Calculated properties

r2SCAN on HSE06 geometries predicts that the Mg(Zr)-H(i) complex in monoclinic ZrO2 (charge 0, spin 1/2, about C1 symmetry, nucleus: O with 2 Zr at 2.08 to 2.12 Å and 1 O at 2.35 Å, with the most spin) (remark: this charge is never the stable one; in a test radical the isotropic part was over 25% off the all-electron value) has an isotropic part of the ¹⁷O hyperfine tensor of -81.2 MHz and an A_dip(¹⁷O) (A∥ = A_iso + 2A_dip) of -101 MHz. r2SCAN+rVV10//rev-vdW-DF2 predicts that the reaction ScCp3* → ScCp2* + (Cp)* on Al/Sc-terminated Al3Sc(111) precovered with 3.4 C2H5 per nm² (2.03 nm² cell) (remark: the same calculation in rev-vdW-DF2 missed its lab check on clean surfaces' barriers; the layer rearranges into a higher form than its reference, and a lower one may exist; only an estimate, as no saddle converged) has a reaction barrier measured from the adsorbed reactant of 0.03 eV. RPBE//rev-vdW-DF2 gives the reaction 5 Ti(CH3CH(CH3)O)4(g) + 3/2 Si3H8(g) → Ti5Si3(s) + 20 CH3C(CH3)O(g) + 13 H2(g) + 3/2 SiH4(g) (remark: this method missed its lab check, putting depositions too far uphill) an electronic energy of reaction of 23.44 eV, a ΔrG at 200 °C, pi = 1 bar for every gas of -0.24 eV, a ΔrG at 300 °C, pi = 1 bar for every gas of -4.42 eV and a ΔrG at 400 °C, pi = 1 bar for every gas of -8.58 eV. RPBE//rev-vdW-DF2 predicts that hydrogen atom transfer from adsorbed SiH3N(C(CH3)(NCH(CH3)2))(CH(CH3)2) to the Co(0001) surface leaving adsorbed SiH2N(C(CH3)(NCH(CH3)2))(CH(CH3)2) (remark: not checked against measurements; a lower, chelated state may have been missed) has a reaction energy with each species adsorbed separately of -1.02 eV. DD-r2SCAN predicts that the S(N)-V(B) complex in c-BN (in its lowest form at each charge) (remark: not checked against measurements) has a minimum eigenvalue of the elastic dipole tensor P(q = -2), electron chemical potential at the VBM (positive for a defect that expands the host) of 12.2 eV, an intermediate principal component of the defect elastic dipole in charge state -2, Fermi energy at the valence-band maximum, positive for a defect that expands the host of 29.0 eV and an elastic dipole tensor, max. principal value (q = -2, EF at VBM, > 0 for expansion) of 29.0 eV. TASK on r2SCAN geometries predicts that 4H-SiC (P63mc) with Be on 2.78% of the C sites (1.3×10²¹ cm⁻³) (periodic array of neutral dopants, site beside 4 Si (quasi-cubic), at the undoped r2SCAN lattice, site symmetry 3m, no spin-orbit coupling) (remark: not checked against measurements; another form is close in energy, and other methods may prefer it) has a doping-induced shift of the lowest sublevel of the split Ec (minority spin, ↓) of 0.112 eV, a spectral weight of the lowest component of the split conduction band minimum in the minority-spin channel of 72 %, a ΔE on doping, 2nd-lowest split CBM level (minority spin) of 0.339 eV and a minority-spin spectral weight of the second-lowest level of the split conduction band edge of 22 %. r2SCAN with half a core hole predicts that an O atom (neighbours Ga at 1.89 Å (which has 5 O), Zn at 2.05 Å (4 O), Zn at 2.15 Å (4 O), In at 2.16 Å (5 O)) in amorphous mixed oxide of indium, gallium and zinc in the atomic proportions 1:1:2 (defect-free, quenched sample 5, 1 eV broadening, energy scale calibrated to ZnO's measured peak) (remark: not checked against measurements; a learned potential made the glass) has a σ_peak (O K-edge absorption, 1st of 2 peaks) of 1.27 Mb and an O K-edge absorption cross section at the 2nd of 2 peaks of 0.90 Mb. r2SCAN+rVV10 gives the band of the symmetric N-C stretch of CH3 bonded to N (mixed with the rock of CH3 bonded to N; Si-N stretch of N bonded to two C and Si; the higher in wavenumber of 2 such; one mode per cell) at the reacting site after the step Hf-O-H* + SiH(NMe2)3 → Hf-O-SiH(NMe2)2* + HNMe2 (earlier: HfCl4 binds at O-H and loses Cl as HCl, then H2O replaces the grafted group's Cl with OH, releasing HCl (three times)) on hydroxylated α-cristobalite SiO2(101) (single silanols, 4.9 OH/nm²) (1.6 nm² cell) (remark: not checked against measurements; the product may have lower forms) an infrared intensity I⊥ (per cell, field perpendicular to the surface plane) of 19 km/mol. r²SCAN gives the fcc Cu Σ5(210)[001] symmetric tilt grain boundary with substitutional Al (one Al atom per 0.14 nm² of boundary, pulled along its normal at 0 K with the lateral lattice held, 30-site bicrystal 3.6 Å across at its narrowest with boundaries 12 Å apart, strain counted from the clean bicrystal's length) a distance between the Al-Cu neighbours that the load stretches most (at 0% strain) of 2.69 Å and a largest inscribed sphere radius at 0% strain, with atoms treated as points of 2.0 Å. HSE06 gives the As(N)-Zn(Ga) complex in GaN (in its lowest form at each charge) (remark: not checked against measurements) a change in defect formation energy at -1.5% volumetric strain under hydrostatic deformation, charge state 0 of 324 meV, a change in defect formation energy at +1.5% volumetric strain under hydrostatic deformation, charge state 0 of -317 meV, an E_form(ε_biax = -2%) − E_form(ε_biax = 0), (001) plane, q = 0 of 555 meV, an E_form(ε_biax = +2%) − E_form(ε_biax = 0), (001) plane, q = 0 of -582 meV, a change in defect formation energy at -1% strain under uniaxial stress along [100] for charge state 0, most favorable orientation of 69 meV and a change in defect formation energy at +1% strain under uniaxial stress along [100] for charge state 0, most favorable orientation of -138 meV. G0W0@ωB97X-D3(BJ)//ωB97X-D3(BJ) gives gaseous AlBrI2 (name: bromodiiodoaluminium) an electron binding energy of occupied level 1, numbered downward from the highest with degenerate levels taken together of 10.0 eV. PBEsol ΔSCF on r2SCAN geometries gives the Ca(Hf)-F(i) complex in monoclinic HfO2 [P21/c] (charge -3, atom: Ca with 7 O at 2.23 to 2.47 Å and 1 F at 2.47 Å, part of the defect) (remark: such values missed their lab check, which had only other elements) a Ca 2p binding energy minus that of calcium substituting for hafnium in charge state -2 of 0.17 eV. RPBE on r2SCAN geometries gives tantalum diffusion via vacancies in Mo3Al [Pm-3n] (on Mo's site, paired with a vacancy of Mo) (remark: the same calculation in r2SCAN missed its lab check; an upper bound) a diffusion activation energy at constant vacancy concentration of 3.30 eV. r²SCAN gives an O atom (bonded to 1 Ga and 3 Zn; 3.42 Å from the defect) at interstitial H (charge +1; as a hydroxyl; nearest metals Zn at 2.3 Å, Zn at 2.5 Å, Ga at 2.6 Å, Zn at 2.8 Å and Zn at 2.9 Å) in amorphous Ga-Zn oxide (Ga:Zn = 1:2) (remark: such values missed their lab check; a learned potential made the glass) a C_Q(¹⁷O) of -2.87 MHz and a ηQ of 0.74. r²SCAN gives a Ga atom (bonded to 5 O at 1.88 to 2.02 Å) in amorphous In-Ga oxide (In:Ga = 2:1) (defect-free, quenched sample 6) (remark: such values missed their lab check; a learned potential made the glass) a ⁷¹Ga quadrupolar coupling constant C_Q of 8.4 MHz and a ηQ of 0.72. LDA gives polar Pca21 ZrO2 containing 6.25 Al atoms per 100 cation sites and 1.56 compensating vacancies per 100 O sites (dopants successively filling adjacent cation sheets normal to [001]) (stress-free, Zr30Al2O63 cell, single domain, axis 1 the long one and 3 along the polarization as counted from fluorite) (remark: not checked against measurements) an elastic stiffness coefficient c44 (Voigt notation) of 76 GPa, an elastic stiffness coefficient c55 (Voigt notation) of 77 GPa and an elastic stiffness coefficient c66 (Voigt notation) of 118 GPa. r2SCAN molecular dynamics predicts that the recoil ejection of MoCl from the surface of clean Mo(100) + 1.3 Cl/nm² (kick along the outward normal to the group MoCl as a whole with ligands that it shared with its neighbours, which has 9 Mo-Mo and 1 Cl-Mo bonds to the surface and whose Mo lies 2.11 Å below the highest atom, 0.79 nm² cell at 0 K, one trajectory after a recoil of 8.232 eV) has a sphere-integrated magnetic moment on the MoCl fragment after 171.19 fs of 3.94 Bohr magnetons, a sphere-integrated magnetic moment on the MoCl fragment after 220.31 fs of 4.06 Bohr magnetons and a sphere-integrated magnetic moment on the MoCl fragment after 287.29 fs of 4.02 Bohr magnetons. transition-state theory on rev-vdW-DF2//r2SCAN+rVV10 gives the etch step (*Si)(*SiH)2Si• + CF4(g) → (*Si)(*SiH)2SiF + CF3(g) (the dangling bond taking F from CF4) on Si(110) with a monolayer of H (one on each outermost Si atom) (1.25 nm² cell) (remark: r2SCAN+rVV10 missed its lab check on barriers; semilocal DFT tends to lower or remove radicals' barriers) a log10(r/s⁻¹) for barrier crossing per vacant site from the gas at 1 Torr and 25 °C of -12.3, a log10(r/s⁻¹) for barrier crossing per vacant site from the gas at 1 Torr and 250 °C of -5.5, a log10(r/s⁻¹) for barrier crossing per vacant site from the gas at 1 Torr and 600 °C of -1.7 and a log10 of the forward rate constant (s⁻¹) at 25 °C, starting from the adsorbed reactant of -4.1. r2SCAN with half a core hole gives the mean spectrum of 8 random O atoms in amorphous In-Ga-Zn oxide (In:Ga:Zn = 2:3:1) (defect-free, quenched sample 5, 1 eV broadening, energy scale calibrated to ZnO's measured peak) (remark: not checked against measurements; a learned potential made the glass) a σ_peak (O K-edge absorption, 1st of 2 peaks) of 0.97 Mb and an O K-edge absorption cross section at the 2nd of 2 peaks of 0.93 Mb. PBEsol (partly with r2SCAN force constants) + T-matrix predicts that the point defect Pd(C) in 4H-SiC [P63mc] (4H polytype, hexagonal (h) C site, charge +2) (remark: not checked against measurements; the defect's scattering is probably a little low; a charged defect's resonance can depend on the cell's size; from a small supercell, whose images affect the defect strongly) has a lowest-lying phonon scattering resonance frequency, phase-shift derived, sharp or broad of 1.9 THz. HSE06-D3(BJ)//r2SCAN+rVV10 predicts that the etch step *OH + *OH → *O + H2O(g) (H2O forming from OH and a neighbouring OH; once the site has reacted with 2 HCl) on bare (110) surface of rutile GeO2 (1.07 nm² cell) (remark: sensitive to the slab's thickness) has a theoretical electronic gap of the thin slab model at the TS geometry, counting surface states of 3.22 eV, a theoretical post-step slab gap (thin slab, incl. surface states, free of gaseous products) of 3.22 eV, a top of the slab's occupied states relative to vacuum at the end of the step, with any evolved gas removed of -9.13 eV and a vacuum-referenced energy of the slab's lowest unoccupied state after reaction and desorption of any volatile product of -5.91 eV. rev-vdW-DF2//r2SCAN+rVV10 gives the reaction O-H* + Hf(NEtMe)4 → O-Hf(NEtMe)3* + HNEtMe (first ligand exchange) on chlorinated α-Al2O3(0001) with surface densities of 5.1 nm⁻² terminal Cl and 5.1 nm⁻² bridging OH (1.37 nm² cell) (remark: r2SCAN+rVV10 missed its lab check on barriers; other bonds change too) a ΔE‡ (from an intermediate) of 1.91 eV, a ΔE‡ measured from the infinitely separated reactants of 0.77 eV and a reverse barrier relative to an intermediate state of 2.98 eV. RPBE predicts that diffusion of the Ti self-interstitial along the (113) twin boundary in C54 TiSi2 (with a the shortest axis and c the longest) (remark: not checked against measurements; a path might leave an antisite behind; may depend on the cell's width) has a migration barrier in the easiest direction minus the bulk's, plus the segregation energy of -1.99 eV. RPBE at r2SCAN's lattice gives a vacancy of O next to interstitial H in hexagonal La2O3 [P-3m1] (charge +1, at a 6-fold site of O, D3d symmetry) (remark: the H fills the vacancy) a mean bond length d_H–La from the defect H to its 6 nearest La atoms (70-atom host supercell, 1×1×1 k-mesh) of 2.803 Å. transition-state theory on RPBE with r2SCAN+rVV10's prefactor predicts that an isolated Sn adatom at the A step of stepped Os(0001) (square microfacet) (remark: the same calculation in r2SCAN+rVV10 missed its lab check on barriers) has an edge-diffusion jump rate per path along the base of the step at 25 °C of 4400 s⁻¹, an edge-diffusion jump rate per path along the base of the step at 100 °C of 270000 s⁻¹, an edge-diffusion jump rate per path along the base of the step at 250 °C of 2.8e+07 s⁻¹ and an edge-diffusion jump rate per path along the base of the step at 400 °C of 3.8e+08 s⁻¹. ωB97M-V//ωB97X-D3(BJ) (ωB97X-V for some structures) gives the reactant complex of the gas-phase reaction Mo(N(CH3)2)4 + cyclo[NHSiH2NHSiH2] → Mo(cyclo[NSiH2NHSiH2])(N(CH3)2)3 + HN(CH3)2 (singlet; second reactant: a molecular model of a silazane ring of two Si; surface modeled: silicon nitride) (remark: not checked against measurements; a structure keeps a stray imaginary mode) a ΔH_298 with respect to the isolated reactants of -41.1 kJ mol⁻¹. HSE06 on r2SCAN geometries gives an O atom (bonded to 3 Ga at 1.87 to 2.02 Å) in a-In-Ga-O (cation ratio In:Ga = 1:5) (defect-free, quenched sample 7) (remark: such values missed their lab check; a learned potential made the glass) a C_Q(¹⁷O) of 6.88 MHz. rev-vdW-DF2 predicts that the reaction HI* → H* + I* on Ru(0001) precovered with 1.3 dmbd per nm² (1.59 nm² cell, dmbd: 2,3-dimethylbutadiene) (remark: this method missed its lab check on clean surfaces' barriers; any barrier to entering the layer is left out) has an apparent activation energy relative to the gas-phase reactant of -0.57 eV. HSE06 on r2SCAN geometries predicts that an O atom (bonded to 2 In and 1 Ga; 3.63 Å from the defect) at an O vacancy (charge +2; the missing O was bonded to 3 In and 1 Ga; nearest metals Ga at 2.0 Å, In at 2.3 Å, In at 2.7 Å, In at 2.8 Å and In at 3.1 Å) in a-In-Ga-O (cation ratio In:Ga = 3:1) (remark: such values missed their lab check; a learned potential made the glass) has a C_Q(¹⁷O) of 5.42 MHz. r2SCAN molecular dynamics gives the recoil ejection of F from the surface of initially bare cubic TaN(100), then modified (added F: 1.3 per nm²) (kick along the outward normal to the F atom, which has 1 F-Ta bond to the surface and is outermost, 0.77 nm² cell at 0 K, one trajectory after a recoil of 6.29 eV) (remark: the fragment may still share charge with the slab where its flight was stopped) a magnetization integrated over the atomic spheres of the F at 7 fs of 0.00 Bohr magnetons, a magnetization integrated over the atomic spheres of the F at 15.13 fs of 0.00 Bohr magnetons, a magnetization integrated over the atomic spheres of the F at 23.03 fs of 0.00 Bohr magnetons, a magnetization integrated over the atomic spheres of the F at 33.92 fs of 0.23 Bohr magnetons and a magnetization integrated over the atomic spheres of the F at 46.02 fs of 0.33 Bohr magnetons. HSE06+D3(BJ) gives a normal Al-O bond close to the amorphous Al2O3/SnO(001) interface (0.4 Å into the amorphous Al2O3 from interface 1, total charge 0, reaction: Al-O + H2 → Al-H + H-O) (remark: one path at one site in one model; an end point may not be fully relaxed; may include a change elsewhere in the stack; the products have a lower arrangement; not checked against measurements) an Ea,rev of 0.39 eV and a reaction energy, ΔE of -0.03 eV. r2SCAN on HSE06 geometries predicts that the P(Si)-Ti(Si) complex in beta-Si3N4 [P63/m] (charge 0, spin 1/2, about C1 symmetry, nucleus: Ti with 4 N at 1.91 to 1.98 Å, part of the defect and with the most spin) (remark: not checked against measurements) has a ⁴⁷Ti quadrupolar coupling constant of 34.3 MHz.